First-principles data

When the gas-phase dissociative electron attachment e⁻ + SiI(NMe2)3 → Si(NMe2)3⁻ + I is calculated with ωB97M-V//ωB97X-D3(BJ) (remark: not checked against measurements), the thermochemical threshold energy at 0 K is 2.48 eV. We ran ωB97M-V//ωB97X-D3(BJ) on the gas-phase dissociative ionization e⁻ + OAc → CH3CO⁺ + O + 2 e⁻ (parent molecule: the neutral radical of the acetato ligand) (remark: not checked against measurements) and found that its thermochemical threshold energy at 0 K is 11.28 eV. When the gas-phase dissociative electron attachment e⁻ + In(CH2SiMe3)Cl2 → InCl2 + CH2SiMe3⁻ is calculated with PBE0-D3(BJ)//ωB97X-D3(BJ) (remark: not checked against measurements), the thermochemical threshold energy at 0 K is 1.94 eV. We ran ωB97M-V//ωB97X-D3(BJ) on dissociative electron capture by gaseous TaCl2I to give TaClI + Cl⁻ (remark: not checked against measurements; a ground state's spin is unsure) and found that its thermochemical threshold energy at 0 K is 1.28 eV. We ran r²SCAN-D4//ωB97X-D3(BJ) on dissociative electron attachment to gas-phase Al(GeH3)Cl2 yielding Al(GeH3)Cl⁻ + Cl (remark: not checked against measurements) and found that its thermochemical threshold energy at 0 K is 3.07 eV. We ran r²SCAN-D4//ωB97X-D3(BJ) on the gas-phase dissociative electron attachment e⁻ + AlH2(NH2) → AlH2⁻ + NH2 (remark: not checked against measurements) and found that its thermochemical threshold energy at 0 K is 3.48 eV. When the gas-phase dissociative electron attachment e⁻ + BHEt2 → BEt2 + H⁻ is calculated with ωB97M-V//ωB97X-D3(BJ) (remark: not checked against measurements), the thermochemical threshold energy at 0 K is 3.69 eV. We ran r²SCAN-D4//ωB97X-D3(BJ) on the gas-phase ion-pair formation e⁻ + SnH2Et2 → SnHEt2⁺ + H⁻ + e⁻ (remark: not checked against measurements) and found that its thermochemical threshold energy at 0 K is 9.00 eV.